telluronevskite (Bi3TeSe2): theory against experiment

### Lattice constant a
| source | value | notes |
|---|---|---|
| PBE+D3(BJ) | 4.298 Å | calculated |
| lab | 4.264 Å | telluronevskite |

### Lattice constant c
| source | value | notes |
|---|---|---|
| PBE+D3(BJ) | 22.92 Å | calculated |
| lab | 23.25 Å | bulk, JCPDS diffraction card |